Calculated properties

transition-state theory with Eckart tunneling on ωB97M-V//ωB97X-D3(BJ) predicts that the gas-phase formation of GeCl₂(OCH₃)₂ and HCl from GeCl₃OCH₃ and CH₃OH by protonolysis (remark: this method missed its lab check on rates) has a log10 k at 100 °C (high-pressure limit, k in cm³ molecule⁻¹ s⁻¹) of -23.6, a log10 k at 200 °C (high-pressure limit, k in cm³ molecule⁻¹ s⁻¹) of -21.8, a log10 k at 300 °C (high-pressure limit, k in cm³ molecule⁻¹ s⁻¹) of -20.6 and a log10 k at 400 °C (high-pressure limit, k in cm³ molecule⁻¹ s⁻¹) of -19.7.

transition-state theory with Eckart tunneling on r2SCAN-D4//ωB97X-D3(BJ) gives the gas-phase oxidative addition Ru(CH2CHCHCH2)(CO)2 + H2O → RuH(CH2CHCHCH2)(OH)(CO)2 (remark: the same calculation in ωB97M-V missed its lab check on rates; part of the path wasn't followed, so the barrier may be higher; may be far slower at low pressure) a log10 k at 100 °C (high-pressure limit, k in cm³ molecule⁻¹ s⁻¹) of -25.9, a log10 k at 200 °C (high-pressure limit, k in cm³ molecule⁻¹ s⁻¹) of -23.3, a log10 k at 300 °C (high-pressure limit, k in cm³ molecule⁻¹ s⁻¹) of -21.6 and a log10 k at 400 °C (high-pressure limit, k in cm³ molecule⁻¹ s⁻¹) of -20.4.

transition-state theory with Eckart tunneling on PW6B95-D3(BJ)//ωB97X-D3(BJ) predicts that the gas-phase protolysis SnClF + HF → SnF2 + HCl (remark: the same calculation in ωB97M-V missed its lab check on rates; overstated, as the saddle lies below the reactants) has a log10 k at 100 °C (high-pressure limit, k in cm³ molecule⁻¹ s⁻¹) of -12.9, a log10 k at 200 °C (high-pressure limit, k in cm³ molecule⁻¹ s⁻¹) of -12.8, a log10 k at 300 °C (high-pressure limit, k in cm³ molecule⁻¹ s⁻¹) of -12.8 and a log10 k at 400 °C (high-pressure limit, k in cm³ molecule⁻¹ s⁻¹) of -12.8.

transition-state theory with Eckart tunneling on PBE0-D3(BJ)//ωB97X-D3(BJ) predicts that the gas-phase addition Mo((CH3)3CN)2Cl2 + SiH4 → Mo((CH3)3CNH)((CH3)3CN)(SiH3)Cl2 (remark: not checked against measurements; may be far slower at low pressure) has a log10 k at 100 °C (high-pressure limit, k in cm³ molecule⁻¹ s⁻¹) of -29.0, a log10 k at 200 °C (high-pressure limit, k in cm³ molecule⁻¹ s⁻¹) of -25.9, a log10 k at 300 °C (high-pressure limit, k in cm³ molecule⁻¹ s⁻¹) of -23.7 and a log10 k at 400 °C (high-pressure limit, k in cm³ molecule⁻¹ s⁻¹) of -22.2.

transition-state theory with Eckart tunneling on PBE0-D3(BJ)//ωB97X-D3(BJ) gives the gas-phase abstraction Ru(cod)(CO)3 + NH2 → Ru(cyclo[CH2CH2CHCHCH2CHCHCH])(CO)3 + NH3 (cod: 1,5-cyclooctadiene) (remark: not checked against measurements) a log10 k at 100 °C (high-pressure limit, k in cm³ molecule⁻¹ s⁻¹) of -13.0, a log10 k at 200 °C (high-pressure limit, k in cm³ molecule⁻¹ s⁻¹) of -13.0, a log10 k at 300 °C (high-pressure limit, k in cm³ molecule⁻¹ s⁻¹) of -13.0 and a log10 k at 400 °C (high-pressure limit, k in cm³ molecule⁻¹ s⁻¹) of -13.0.

transition-state theory with Eckart tunneling on PBE0-D3(BJ)//ωB97X-D3(BJ) predicts that the homogeneous gas-phase step V(N(CH₃)₂)4 + H ⟶ H₂ + V(CH₃NCH₂)(N(CH₃)₂)3 (remark: not checked against measurements) has a log10 k at 100 °C (high-pressure limit, k in cm³ molecule⁻¹ s⁻¹) of -9.8, a log10 k at 200 °C (high-pressure limit, k in cm³ molecule⁻¹ s⁻¹) of -9.8, a log10 k at 300 °C (high-pressure limit, k in cm³ molecule⁻¹ s⁻¹) of -9.8 and a log10 k at 400 °C (high-pressure limit, k in cm³ molecule⁻¹ s⁻¹) of -9.8.

transition-state theory with Eckart tunneling on PW6B95-D3(BJ)//ωB97X-D3(BJ) predicts that the gas-phase formation of Hf(OH)₂Cl₂ and HCl from Hf(OH)Cl₃ and H₂O by protonolysis (remark: the same calculation in ωB97M-V missed its lab check on rates) has a log10 k at 100 °C (high-pressure limit, k in cm³ molecule⁻¹ s⁻¹) of -16.3, a log10 k at 200 °C (high-pressure limit, k in cm³ molecule⁻¹ s⁻¹) of -15.5, a log10 k at 300 °C (high-pressure limit, k in cm³ molecule⁻¹ s⁻¹) of -15.0 and a log10 k at 400 °C (high-pressure limit, k in cm³ molecule⁻¹ s⁻¹) of -14.6.

transition-state theory with Eckart tunneling on CCSD(T)//ωB97X-D3(BJ) gives the gas-phase protolysis SiH3N(CH3)2 + (CH3)2NNH2 → SiH2(N(CH3)2)(NHN(CH3)2) + H2 (remark: the same calculation in ωB97M-V missed its lab check on rates) a log10 k at 100 °C (high-pressure limit, k in cm³ molecule⁻¹ s⁻¹) of -36.2, a log10 k at 200 °C (high-pressure limit, k in cm³ molecule⁻¹ s⁻¹) of -32.1, a log10 k at 300 °C (high-pressure limit, k in cm³ molecule⁻¹ s⁻¹) of -29.4 and a log10 k at 400 °C (high-pressure limit, k in cm³ molecule⁻¹ s⁻¹) of -27.4.

transition-state theory with Eckart tunneling on r2SCAN-D4//ωB97X-D3(BJ) gives the gas-phase protolysis RuCp2 + PH3 → Ru(PH2)Cp + CpH (remark: the same calculation in ωB97M-V missed its lab check on rates; another path may be far faster) a log10 k at 100 °C (high-pressure limit, k in cm³ molecule⁻¹ s⁻¹) of -38.8, a log10 k at 200 °C (high-pressure limit, k in cm³ molecule⁻¹ s⁻¹) of -31.9, a log10 k at 300 °C (high-pressure limit, k in cm³ molecule⁻¹ s⁻¹) of -27.5 and a log10 k at 400 °C (high-pressure limit, k in cm³ molecule⁻¹ s⁻¹) of -24.8.

transition-state theory with Eckart tunneling on ωB97M-V//ωB97X-D3(BJ) predicts that the gas-phase protolysis Pt(CH3)2(cod) + HN(CH3)2 → Pt(N(CH3)2)(CH3)(cod) + CH4 (cod: 1,5-cyclooctadiene) (remark: this method missed its lab check on rates) has a log10 k at 100 °C (high-pressure limit, k in cm³ molecule⁻¹ s⁻¹) of -37.1, a log10 k at 200 °C (high-pressure limit, k in cm³ molecule⁻¹ s⁻¹) of -32.8, a log10 k at 300 °C (high-pressure limit, k in cm³ molecule⁻¹ s⁻¹) of -29.9 and a log10 k at 400 °C (high-pressure limit, k in cm³ molecule⁻¹ s⁻¹) of -27.7.

transition-state theory with Eckart tunneling on ωB97M-V//ωB97X-D3(BJ) gives the ligand redistribution Ti(C₂H₅)Cl₃(g) + Zn(C₂H₅)₂(g) → Ti(C₂H₅)₂Cl₂(g) + Zn(C₂H₅)Cl(g) (remark: not checked against measurements; a lower saddle may exist; overstated, as the saddle lies below the reactants) a log10 k at 100 °C (high-pressure limit, k in cm³ molecule⁻¹ s⁻¹) of -17.6, a log10 k at 200 °C (high-pressure limit, k in cm³ molecule⁻¹ s⁻¹) of -17.4, a log10 k at 300 °C (high-pressure limit, k in cm³ molecule⁻¹ s⁻¹) of -17.3 and a log10 k at 400 °C (high-pressure limit, k in cm³ molecule⁻¹ s⁻¹) of -17.1.

transition-state theory with Eckart tunneling on PW6B95-D3(BJ)//ωB97X-D3(BJ) gives the gas-phase protolysis Co(CH2CHCH2)(CO)3 + (CH3)3CNH2 → Co((CH3)3CNH)(CO)3 + CH3CHCH2 (remark: the same calculation in ωB97M-V missed its lab check on rates; needs a change of spin, so may be far slower) a common logarithm of the limiting high-pressure second-order rate constant in cm³/(molecule·s) at 100 °C via the triplet pathway of -31.1, a common logarithm of the limiting high-pressure second-order rate constant in cm³/(molecule·s) at 200 °C via the triplet pathway of -27.6, a common logarithm of the limiting high-pressure second-order rate constant in cm³/(molecule·s) at 300 °C via the triplet pathway of -25.3 and a common logarithm of the limiting high-pressure second-order rate constant in cm³/(molecule·s) at 400 °C via the triplet pathway of -23.5.

transition-state theory with Eckart tunneling on r2SCAN-D4//ωB97X-D3(BJ) predicts that the abstraction Al(CH₃)₂Cl(g) + CF₃(g) → Al(CH₂)(CH₃)Cl(g) + CHF₃(g) has a log10 k at 100 °C (high-pressure limit, k in cm³ molecule⁻¹ s⁻¹) of -16.9, a log10 k at 200 °C (high-pressure limit, k in cm³ molecule⁻¹ s⁻¹) of -16.5, a log10 k at 300 °C (high-pressure limit, k in cm³ molecule⁻¹ s⁻¹) of -16.1 and a log10 k at 400 °C (high-pressure limit, k in cm³ molecule⁻¹ s⁻¹) of -15.9.

transition-state theory with Eckart tunneling on CCSD(T)//ωB97X-D3(BJ) predicts that the gas-phase addition MoOCl4 + HBr → Mo(OH)BrCl4 (remark: not checked against measurements; may be far slower at low pressure; its basis overbinds saddles with such heavy atoms, so the barrier is probably too low) has a log10 k at 100 °C (high-pressure limit, k in cm³ molecule⁻¹ s⁻¹) of -28.6, a log10 k at 200 °C (high-pressure limit, k in cm³ molecule⁻¹ s⁻¹) of -25.4, a log10 k at 300 °C (high-pressure limit, k in cm³ molecule⁻¹ s⁻¹) of -23.3 and a log10 k at 400 °C (high-pressure limit, k in cm³ molecule⁻¹ s⁻¹) of -21.8.

transition-state theory with Eckart tunneling on ωB97M-V//ωB97X-D3(BJ) (ωB97X-V for some structures) gives the silyl-transfer reaction MoOF₄ + SiH₂Cl₂ → MoO(SiHCl₂)F₃ + HF in the gas phase (remark: not checked against measurements) a log10 k at 100 °C (high-pressure limit, k in cm³ molecule⁻¹ s⁻¹) of -41.9, a log10 k at 200 °C (high-pressure limit, k in cm³ molecule⁻¹ s⁻¹) of -36.1, a log10 k at 300 °C (high-pressure limit, k in cm³ molecule⁻¹ s⁻¹) of -32.2 and a log10 k at 400 °C (high-pressure limit, k in cm³ molecule⁻¹ s⁻¹) of -29.5.

transition-state theory with Eckart tunneling on CCSD(T)//ωB97X-D3(BJ) predicts that the gas-phase formation of Ti(CH₃)(OOH)Cl₂ and HCl from Ti(CH₃)Cl₃ and H₂O₂ by protonolysis (remark: the same calculation in ωB97M-V missed its lab check on rates; its basis overbinds saddles with such heavy atoms, so the barrier is probably too low) has a log10 k at 100 °C (high-pressure limit, k in cm³ molecule⁻¹ s⁻¹) of -18.0, a log10 k at 200 °C (high-pressure limit, k in cm³ molecule⁻¹ s⁻¹) of -17.3, a log10 k at 300 °C (high-pressure limit, k in cm³ molecule⁻¹ s⁻¹) of -16.8 and a log10 k at 400 °C (high-pressure limit, k in cm³ molecule⁻¹ s⁻¹) of -16.4.

transition-state theory with Eckart tunneling on ωB97M-V//ωB97X-D3(BJ) gives the gas-phase reaction Ru(C2H5)Cp(CO)2 + Si(NH2)(OSiH3)3 → Ru(NHSi(OSiH3)3)Cp(CO)2 + C2H6 (second reactant: a molecular model of an amino group on oxide; surface modeled: silicon oxynitride) (remark: not checked against measurements) a log10 k at 100 °C (high-pressure limit, k in cm³ molecule⁻¹ s⁻¹) of -45.2, a log10 k at 200 °C (high-pressure limit, k in cm³ molecule⁻¹ s⁻¹) of -39.3, a log10 k at 300 °C (high-pressure limit, k in cm³ molecule⁻¹ s⁻¹) of -35.5 and a log10 k at 400 °C (high-pressure limit, k in cm³ molecule⁻¹ s⁻¹) of -32.8.

transition-state theory with Eckart tunneling on PW6B95-D3(BJ)//ωB97X-D3(BJ) gives the gas-phase oxidative addition RhCp + HF → RhHCpF (remark: the same calculation in ωB97M-V missed its lab check on rates; needs a change of spin, so may be far slower; may be far slower at low pressure) a log10 of the high-pressure rate constant k_∞ (cm³ molecule⁻¹ s⁻¹) on the singlet potential energy surface at T = 100 °C of -16.7, a log10 of the high-pressure rate constant k_∞ (cm³ molecule⁻¹ s⁻¹) on the singlet potential energy surface at T = 200 °C of -15.8, a log10 of the high-pressure rate constant k_∞ (cm³ molecule⁻¹ s⁻¹) on the singlet potential energy surface at T = 300 °C of -15.3 and a log10 of the high-pressure rate constant k_∞ (cm³ molecule⁻¹ s⁻¹) on the singlet potential energy surface at T = 400 °C of -14.8.

transition-state theory with Eckart tunneling on r2SCAN-D4//ωB97X-D3(BJ) gives the gas-phase protolysis Hf(OH)2Cl2 + H2O → Hf(OH)3Cl + HCl (remark: the same calculation in ωB97M-V missed its lab check on rates) a log10 k at 100 °C (high-pressure limit, k in cm³ molecule⁻¹ s⁻¹) of -15.3, a log10 k at 200 °C (high-pressure limit, k in cm³ molecule⁻¹ s⁻¹) of -14.8, a log10 k at 300 °C (high-pressure limit, k in cm³ molecule⁻¹ s⁻¹) of -14.5 and a log10 k at 400 °C (high-pressure limit, k in cm³ molecule⁻¹ s⁻¹) of -14.2.

transition-state theory with Eckart tunneling on ωB97M-V//ωB97X-D3(BJ) predicts that the ligand redistribution SiHF₃(g) + SiH₄(g) → SiH₂F₂(g) + SiH₃F(g) (remark: not checked against measurements) has a log10 k at 100 °C (high-pressure limit, k in cm³ molecule⁻¹ s⁻¹) of -37.4, a log10 k at 200 °C (high-pressure limit, k in cm³ molecule⁻¹ s⁻¹) of -32.2, a log10 k at 300 °C (high-pressure limit, k in cm³ molecule⁻¹ s⁻¹) of -28.7 and a log10 k at 400 °C (high-pressure limit, k in cm³ molecule⁻¹ s⁻¹) of -26.3.

transition-state theory with Eckart tunneling on PBE0-D3(BJ)//ωB97X-D3(BJ) predicts that the gas-phase protolysis TaH3Cp2 + CH3SH → TaH2(CH3S)Cp2 + H2 (remark: the same calculation in ωB97M-V missed its lab check on rates) has a log10 k at 100 °C (high-pressure limit, k in cm³ molecule⁻¹ s⁻¹) of -30.7, a log10 k at 200 °C (high-pressure limit, k in cm³ molecule⁻¹ s⁻¹) of -27.2, a log10 k at 300 °C (high-pressure limit, k in cm³ molecule⁻¹ s⁻¹) of -24.9 and a log10 k at 400 °C (high-pressure limit, k in cm³ molecule⁻¹ s⁻¹) of -23.3.

transition-state theory with Eckart tunneling on ωB97M-V//ωB97X-D3(BJ) predicts that the gas-phase oxygen transfer Cu(hfac) + N2O → CuO(hfac) + N2 (hfac: hexafluoroacetylacetonate) (remark: this method missed its lab check on rates; spin-contaminated; part of the path wasn't followed, so the barrier may be higher; needs a change of spin, so may be far slower; a far lower saddle may exist) has a log10 of the high-pressure rate constant k_∞ (cm³ molecule⁻¹ s⁻¹) on the singlet potential energy surface at T = 100 °C of -26.3, a log10 of the high-pressure rate constant k_∞ (cm³ molecule⁻¹ s⁻¹) on the singlet potential energy surface at T = 200 °C of -23.4, a log10 of the high-pressure rate constant k_∞ (cm³ molecule⁻¹ s⁻¹) on the singlet potential energy surface at T = 300 °C of -21.5 and a log10 of the high-pressure rate constant k_∞ (cm³ molecule⁻¹ s⁻¹) on the singlet potential energy surface at T = 400 °C of -20.2.

transition-state theory with Eckart tunneling on PW6B95-D3(BJ)//ωB97X-D3(BJ) gives the gas-phase formation of SiH₃Cl and HCl from SiH₂Cl₂ and H₂ by protonolysis (remark: the same calculation in ωB97M-V missed its lab check on rates) a log10 k at 100 °C (high-pressure limit, k in cm³ molecule⁻¹ s⁻¹) of -41.6, a log10 k at 200 °C (high-pressure limit, k in cm³ molecule⁻¹ s⁻¹) of -35.3, a log10 k at 300 °C (high-pressure limit, k in cm³ molecule⁻¹ s⁻¹) of -31.2 and a log10 k at 400 °C (high-pressure limit, k in cm³ molecule⁻¹ s⁻¹) of -28.2.

transition-state theory with Eckart tunneling on r2SCAN-D4//ωB97X-D3(BJ) predicts that the ligand redistribution HfI₄(g) + SiCl₄(g) → HfClI₃(g) + SiCl₃I(g) (remark: not checked against measurements) has a log10 k at 100 °C (high-pressure limit, k in cm³ molecule⁻¹ s⁻¹) of -30.1, a log10 k at 200 °C (high-pressure limit, k in cm³ molecule⁻¹ s⁻¹) of -26.8, a log10 k at 300 °C (high-pressure limit, k in cm³ molecule⁻¹ s⁻¹) of -24.7 and a log10 k at 400 °C (high-pressure limit, k in cm³ molecule⁻¹ s⁻¹) of -23.1.